* Ge2SSe3, sheet, on the lattice of Sn2SSe3: GGA-PBEsol (remark: doubtful) ionisation energy 6.32 eV
* CdHgCl4, sheet: GGA-PBE ionisation energy 7.72 eV
* WSSe, nanosheet: GGA-PBE (remark: doubtful) ionisation energy 5.76 eV
* Sn₃GeSSe₇, nanosheet, biaxially strained in plane by +1%: HSE06+D3(BJ) (remark: doubtful) ionisation energy 6.53 eV
* NiCl2, sheet: GGA-PBE ionisation energy 6.68 eV
* MoSe₂ (molybdenum diselenide), nanosheet, uniaxially strained by +1% along a shortest lattice vector, transverse dimensions unchanged: HSE03 ionisation energy 5.65 eV
* GeBiSbTe₄, nanosheet: GGA-PBEsol (remark: doubtful) ionisation energy 5.25 eV
* PbO (lead(II) oxide), nanosheet, biaxially strained in plane by +1%: LDA ionisation energy 4.94 eV
* Sb₂Se₃ (antimony selenide), nanosheet: rSCAN ionisation energy 5.43 eV
* WMoSe₄, nanosheet: RPBE ionisation energy 5.13 eV
* BiSbSeTe2, sheet: r²SCAN (remark: doubtful) ionisation energy 5.78 eV
* MoSSe, nanosheet: PBE0@PBE (remark: doubtful) ionisation energy 5.75 eV
* SnPtS₂Se₂, nanosheet: GGA-PBEsol (remark: doubtful) ionisation energy 5.41 eV
* SnSc₂Se₂Te₂, nanosheet: r²SCAN (remark: doubtful) ionisation energy 5.15 eV
* ZrS₂ (zirconium disulfide), nanosheet, uniaxially strained by +1.5% along a shortest lattice vector, transverse dimensions unchanged: WC ionisation energy 6.32 eV
* Sn2NBr, sheet, +0.8% uniaxial strain in its plane, at right angles to a shortest lattice vector: WC ionisation energy 5.59 eV
* SnSe (tin selenide), nanosheet: RPBE ionisation energy 4.59 eV
* In₂TeSe, nanosheet: r²SCAN ionisation energy 5.43 eV
* BePO₃, nanosheet: revPBE ionisation energy 6.34 eV
* Ge₂SSe, nanosheet, biaxially strained in plane by -1%: r²SCAN (remark: doubtful: it relaxed to a cell whose proportions differ from the given one's by over 8%) ionisation energy 5.26 eV
* HfZrSe₄, nanosheet: GGA-PBE ionisation energy 5.70 eV
* LiAlBr₄ (lithium tetrabromoaluminate), nanosheet, lattice parameters set to LiAlCl₄ values: GGA-PBEsol ionisation energy 6.16 eV
* Sb6SSe4Te4, sheet: WC (remark: doubtful) ionisation energy 5.34 eV
* V₂MoReSeS₇, nanosheet, lattice parameters set to W₂MoReSeS₇ values: HSEsol (remark: doubtful) ionisation energy 6.10 eV
* TiSnS4, sheet, +1.2% biaxial strain in its plane: PW91 ionisation energy 6.55 eV
* CrGeTe₃ (chromium germanium telluride), nanosheet, lattice parameters set to CrSiTe₃ values: GGA-PBEsol ionisation energy 4.73 eV
* Bi, sheet: LDA (remark: doubtful: the k-points may have missed a band edge, or a crossing of bands) ionisation energy 4.04 eV
* BiSbTe₃, nanosheet, biaxially strained in plane by +4.5%: LDA ionisation energy 5.58 eV
* Sn₂SSe, nanosheet: GGA-PBE ionisation energy 4.47 eV
* Bi2Te3, sheet: LDA ionisation energy 5.53 eV
* ZrPtS₂Se₂, nanosheet: HSE06@PBE (remark: doubtful) ionisation energy 6.10 eV
* Sb₂Te₂Se, nanosheet, biaxially strained in plane by +1%: GGA-PBE ionisation energy 4.97 eV